Calculated properties

Na2LaPt2 (P-3m1) | r2SCAN+rVV10 | atomic volume: 24.5 Å³ per atom
Rh2TiTe4 (C2/m) | r²SCAN | atomic volume: 23.8 Å³ per atom
Li4In2O5 (Cmmm) | the study of doping limits (r2SCAN, against HSE06's band edges) | depth of the n-type pinning level below the bottom of the conduction band: 0.51 eV | p-type pinning level E_pin − E_VBM: 0.78 eV
SiC: 4H-SiC with 1 N and 1 H added, structure 29b354 | PBEsol | total energy change from the initial state: 0.00 eV